Within HSE06, a nanosheet of Bi$_3$S$_2$ScSe$_2$Te$_2$ (remark: doubtful) is found to have a conduction band minimum below the vacuum level of 4.65 eV.
Cl substituting for S in CdS (I-4m2) (under -0.5% of biaxial strain in the (001) plane, 1 in 16) was studied in PBE+D3 (remark: doubtful: it includes the strain energy of another functional's geometry), where its ΔE$_{sub}$ equals 0.52 eV.
Within MEAM (force field), the (001) surface of fcc Ni (d$_{slab}$ = 5.2 Å) is found to have a surface energy per unit area of 1.94 J/m2. Experiment gives Ni (Fm-3m) a mean surface energy of 2.28 J/m² (crystal-vapor).
Cu replacing Hg in HgMg$_2$SeTe$_2$ (I$\bar{4}$m2, #119) (1 of 5 replaced) was studied in PBEsol, where its ΔE$_{sub}$ equals 0.73 eV.
A neutral Ti-on-W antisite in TiW (Pm$\bar{3}$m, #221) (32-atom simulation cell, Ti-rich chemical potentials) was studied in r2SCAN, where its E$_{form}$ equals -0.04 eV.
Within PBE, the (0001) surface of C40 TaSi2 (P6222) (8.7 Å film) is found to have a density of electronic states g(E) within roughly 0.2 eV on either side of the Fermi level of 0.707 states/eV per atom.
Within PW91, PW (P$\bar{6}$m2, #187) (remark: doubtful: it includes the strain energy of another functional's geometry) is found to have a heat of formation of -0.40 eV/atom.
Within PBEsol, B2AlAsSb2 (P3m1) is found to have a lattice parameter along the a axis of 3.793 angstrom and a cell parameter along the c axis of 9.475 angstrom.
The (001) surface of cristobalite O$_2$Si (P4$_1$2$_1$2, #92) (d$_{slab}$ = 10.3 Å) was studied in MACE-MPA-0 (machine-learned potential), where its surface energy per unit area equals 1.89 J/m2. When O2Si (amorphous) is measured, the mean surface energy is 0.26 J/m² (siloxane (Si-O-Si) surface).
A sheet of AlPN2 (C2/m) (2 layers) was studied in rev-vdW-DF2, where its ionisation energy equals 5.95 eV.
Within optB86b-vdW, As substituting for S (next to 3 Ta) in TaWS4 (P-6m2) (1 in 16) is found to have a density of electronic states g(E) within roughly 0.4 eV on either side of the Fermi level of 0.368 states/eV per atom.
Within r2SCAN, HfSi$_2$Ti (Pmn2$_1$, #31) is found to have a density of electronic states g(E) within roughly 0.2 eV on either side of the Fermi level of 0.237 states/eV per atom.